1. GaF3(01-12) surface at its five-coordinated site, reaction Ga(OiPr)* + 2 F* → Ga vacancy + GaF2(OiPr)(g) at a top Ga atom (originally bonded to 5 F), 2.01 nm² surface cell: RPBE//r²SCAN+rVV10 (remark: not checked against measurements) etch product desorption energy 2.05 eV
2. ScF3(100) at its fivefold site, reaction Sc(tfac)3* → Sc vacancy + Sc(tfac)3(g) (tfac = trifluoroacetylacetonate) at a top Sc atom (originally bonded to 5 F), 1.62 nm² cell: RPBE//r²SCAN+rVV10 (remark: not checked against measurements; a state may be metastable; crowded by its periodic images; includes a rearrangement of the surface; the vacancy's form may be peculiar to r2SCAN+rVV10) etch product desorption energy 0.07 eV
3. Ni(111) with an adatom, reaction NiCl2(N2H4)2* → NiCl2(N2H4)2(g) at the added Ni atom (originally bonded to 3 Ni), 1.30 nm² cell: r²SCAN+rVV10 (remark: not checked against measurements; a state may be metastable; another spin state is close in energy) etch product desorption energy 3.27 eV
4. amorphous-phase HfOF2, reaction HfI4* → Hf vacancy + HfI4(g) at a top Hf atom (originally bonded to 6 F), 1.39 nm² surface cell: rev-vdW-DF2//r²SCAN+rVV10 (remark: not checked against measurements; a state may be metastable; one site of one small amorphous model) etch product desorption energy 1.35 eV
5. LaCl3(10-10), reaction La(HCOO)2* + Cl* → La vacancy + LaCl(HCOO)2(g) at a top La atom (originally bonded to 8 Cl), 1.96 nm² cell: ωB97M-V//r²SCAN+rVV10 (remark: not checked against measurements) etch product desorption energy 5.45 eV
6. surface-fluorinated monoclinic HfO2(-111) (F coverage: 18.3 atoms/nm²), reaction Hf(CH3CN)* + 4 F* → Hf vacancy + HfF4(CH3CN)(g) at a top Hf atom (originally bonded to 6 F; already out on the surface, 6.3 Å from its lattice site), surface: rebuilt, cell area: 1.31 nm²: HSE06-D3(BJ)//r²SCAN+rVV10 (remark: not checked against measurements; the surface has many rebuilt forms, and lower ones may exist; the surface is metastable, as it has a lower form) etch product desorption energy 2.82 eV
7. pristine NiO(100) surface, reaction Ni(tfac)2* + 2 H* (on O) → Ni vacancy holding 2 H + Ni(tfac)2(g) (tfac = trifluoroacetylacetonate) at a top Ni atom (originally bonded to 5 O), 1.38 nm² surface cell: HSE06-D3(BJ)//r²SCAN+rVV10 (remark: not checked against measurements; another spin state is close in energy; crowded by its periodic images) etch product desorption energy 3.07 eV
8. chlorinated monoclinic HfO2(-111), with 9.2 Cl per nm², reaction Hf(tfac)4* → Hf vacancy + Hf(tfac)4(g) (tfac = trifluoroacetylacetonate) at a top Hf atom (originally bonded to 4 O and 3 Cl), 1.31 nm² cell: ωB97M-V//r²SCAN+rVV10 (remark: not checked against measurements; crowded by its periodic images; includes the strain of a crowded layer; may include a rearrangement of the surface) etch product desorption energy 1.79 eV
9. fluorinated α-Al2O3(0001) with 10.2×10¹⁴ F/cm², reaction Al(acnac)2* + F* → Al vacancy + AlF(acnac)2(g) (acnac = 4-iminopent-2-en-2-olate) at a top Al atom (originally bonded to 3 F and 3 O), surface: rebuilt, cell area: 1.37 nm²: rev-vdW-DF2//r²SCAN+rVV10 (remark: not checked against measurements; the surface has many rebuilt forms, and lower ones may exist) etch product desorption energy 5.49 eV